First-principles data

## single W adatom on the Cu(111) surface alloy with 25 at.% Pt in the outermost layer
transition-state theory on RPBE with r²SCAN+rVV10's prefactor results
remark: not checked against measurements; the adatom is metastable, as it's lower once it enters or rearranges the surface; the added element's arrangement is assumed
k_hop per path along the easiest direction (T = 25 °C): 2.3e+07 s⁻¹
k_hop per path along the easiest direction (T = 100 °C): 2.1e+08 s⁻¹
k_hop per path along the easiest direction (T = 250 °C): 2.7e+09 s⁻¹
k_hop per path along the easiest direction (T = 400 °C): 1.1e+10 s⁻¹

## lone niobium adatom on monolayer MoTe2
transition-state theory on PBEsol with r²SCAN+rVV10's prefactor results
remark: the same calculation in r2SCAN+rVV10 missed its lab check on barriers; a closer site of lower spin may have been missed; the adatom is metastable, as it's lower once it enters or rearranges the surface
k_hop per path along the easiest direction (T = 25 °C): 79 s⁻¹
k_hop per path along the easiest direction (T = 100 °C): 13000 s⁻¹
k_hop per path along the easiest direction (T = 250 °C): 4.1e+06 s⁻¹
k_hop per path along the easiest direction (T = 400 °C): 1e+08 s⁻¹